## VBO$_{3}$ (vanadium(III) borate) in No. 182
PBE results
volumetric mass density: 3.94 g/cm^3
decomposition energy ΔE$_{d}$ (compound minus competing phases): 95 meV atom⁻¹
cohesive energy: 6.43 eV atom⁻¹
total DOS at the Fermi energy: 0.56 per eV per atom

## Na$_{3}$Li$_{3}$Al$_{2}$P$_{4}$ in No. 25
HSE06 results
calculated direct band gap: 2.12 eV

## Sc2TiBeC4 in Immm
r2SCAN results
volumetric mass density: 3.90 g/cm^3
cohesive energy: 6.40 eV atom⁻¹
total DOS at the Fermi energy: 0.17 per eV per atom

## Rb$_{2}$NaGdCl$_{6}$ in No. 128
r2SCAN+rVV10 results
volumetric mass density: 3.20 g/cm^3
decomposition energy ΔE$_{d}$ (compound minus competing phases): 14 meV atom⁻¹
cohesive energy: 3.96 eV atom⁻¹

## TaVW2 in Immm
r2SCAN results
bulk modulus K: 256 GPa

## L12 Fe$_{3}$Ga in No. 221
PBE results
magnetoelastic coupling |b| in PBE: 17.20 MJ/m³

## Y$_{2}$O$_{2}$S (yttrium oxide sulfide) in No. 194
r2SCAN results
cell volume per atom: 17 Å^3/atom

## GdSiB in No. 187
PBE results
bulk modulus K: 125 GPa